Within HSE06, UCoSbH$_{2}$ (space group P6$_{3}$/mmc, no. 194) is found to have a calculated band gap of 0.0 eV.
Within r²SCAN shifted to the HSE06 gap+SOC, W$_{3}$Te$_{2}$Se$_{4}$ (space group P-6m2, no. 187) is found to have a refractive index at 589 nm (across c) of 4.51 and a refractive index at 589 nm (along c) of 3.40.
ScIrSb (space group Pnma) was studied in r2SCAN, where its plasma frequency equals 3.49 eV, its rms Fermi velocity equals 4.71 ×10⁵ m/s, its resistivity times mean free path equals 20.2 ×10⁻¹⁶ Ω m², its lowest plasma frequency equals 2.61 eV, its highest plasma frequency equals 4.67 eV and its resistivity times mean free path along best axis equals 11.2 ×10⁻¹⁶ Ω m².
Within r2SCAN, La3Rh2Zn (space group P4/mmm) is found to have a shear modulus of 11.1 GPa, a Young's modulus of 31.7 GPa, a Poisson ratio of 0.43, a density of 7.90 g/cm³, a hydrostatic bulk modulus of 69.8 GPa and a universal anisotropy index of 9.0.
CaYAuGa (space group P4mm) was studied in r2SCAN, where its interband ε2 (3 eV) equals 8.9 and its interband ε2 (5 eV) equals 4.7.
Within r2SCAN, palladium indium antimonide (Pd$_{2}$InSb) (space group P2$_{1}$/c, no. 14) is found to have an electrons per atom (filled shells, Sb 5s) of 1.6, a band centre from the Fermi level (filled shells, Sb 5s) of -9.78 eV, an electrons per atom (filled shells, Sb 5p) of 3.2 and a band centre from the Fermi level (filled shells, Sb 5p) of -3.88 eV.
Zr5PtZn4 (space group P4/mmm) was studied in r2SCAN, where its interband ε2 (0.5 eV) equals 46, its interband ε2 (0.75 eV) equals 46, its interband ε2 (1 eV) equals 35, its interband ε2 (1.25 eV) equals 28, its interband ε2 (1.5 eV) equals 27 and its interband ε2 (2 eV) equals 24.
Within HSE06, LiNiBO3 (space group P-1) is found to have a calculated least direct gap of 4.71 eV.
Within r2SCAN, NiIr$_{3}$ intermetallic (space group P-6m2, no. 187) is found to have a mean Bader charge (Ni) of 0.30 e and a mean Bader charge (Ir) of -0.10 e.
Within r2SCAN, barium ytterbium molybdenum oxide (Ba$_{3}$Yb$_{2}$MoO$_{9}$) (space group P-3m1, no. 164) is found to have a sizes of spin moments (with spin-orbit coupling, Yb) of 0.86 μB.
Within r2SCAN, SrZn$_{12}$ intermetallic (space group I4/mmm, no. 139) is found to have a colour CIELAB (L*) of 89, a colour CIELAB (a*) of 0.00, a colour CIELAB (b*) of -1 and a colour CIELAB (C*) of 1.
MnFeSe2 (space group P-4m2) was studied in r²SCAN+rVV10, where its energy of formation equals -0.6 eV per atom.
Within HSE06, jarandolite (CaB$_{3}$O$_{4}$(OH)$_{3}$) is found to have a calculated least direct gap of 7.73 eV and a calculated band gap with spin-orbit coupling of 7.73 eV.
Within r2SCAN, MgInSn (space group I4mm) is found to have a colour CIELAB (L*) of 95, a colour CIELAB (a*) of 0.00, a colour CIELAB (b*) of 0.00 and a colour CIELAB (C*) of 0.00.
CaYRhGa (space group Amm2) was studied in r2SCAN, where its absorption of a small sphere in water (400 to 700 nm) equals 20 μm²/μm³ and its absorption of a small sphere in water (700 to 1350 nm) equals 5.5 μm²/μm³.
BaPt$_{4}$Ga$_{4}$ intermetallic (space group P4$_{2}$/nmc, no. 137) was studied in r2SCAN, where its energy of formation equals -0.8 eV per atom.
SrPt$_{4}$In$_{6}$ intermetallic (space group I-42m, no. 121) was studied in r2SCAN, where its nearest neighbours (Pt–In) equals 2.64 Å and its nearest neighbours (Sr–Pt) equals 3.32 Å.
Within r2SCAN, SrLaGa2 (space group Amm2) is found to have an elastic constant (C11) of 81.8 GPa, an elastic constant (C12) of 23.0 GPa, an elastic constant (C13) of 27.7 GPa, an elastic constant (C22) of 78.2 GPa, an elastic constant (C23) of 29.9 GPa and an elastic constant (C33) of 48.1 GPa.
Within r2SCAN, hexagonal YbCu$_{5}$ (space group P6/mmm, no. 191) is found to have a unscreened plasma energy of free electrons of 5.60 eV, a least unscreened plasma energy over polarisations of 4.71 eV, a lowest plasmon of 7.76 eV, a plasmonic quality −ε1/ε2 at 633 nm of 1.1, a sunlight absorbed by an opaque piece of 26 % and a daylight through a 10 nm film of 38 %.
Within r2SCAN, La$_{3}$Pt$_{3}$Al$_{8}$ intermetallic (space group C2/m, no. 12) is found to have an interband ε2 (3 eV) of 14 and an interband ε2 (5 eV) of 8.5.
Zr5Ge4 (space group P63/mcm) was studied in r2SCAN, where its calculated band gap equals 0.0 eV.
LiBaPt$_{2}$Sn$_{2}$ intermetallic (space group P-3m1, no. 164) was studied in r2SCAN, where its mean Bader basin volume (Li) equals 3.6 Å³, its mean Bader basin volume (Ba) equals 28.5 Å³, its mean Bader basin volume (Pt) equals 31.0 Å³ and its mean Bader basin volume (Sn) equals 24.3 Å³.
Within r2SCAN, Y4O (space group Pm-3m) is found to have an electrons per atom (filled shells, Y 4d) of 2.0, a band centre from the Fermi level (filled shells, Y 4d) of -1.11 eV, an electrons per atom (filled shells, O 2p) of 4.9 and a band centre from the Fermi level (filled shells, O 2p) of -5.36 eV.
Within r²SCAN+rVV10, BaErAgSe3 (space group Cmcm) is found to have a shear modulus of 28.1 GPa, a Young's modulus of 71.5 GPa, a Poisson ratio of 0.27, a density of 6.84 g/cm³, a hydrostatic bulk modulus of 52.0 GPa and a universal anisotropy index of 0.53.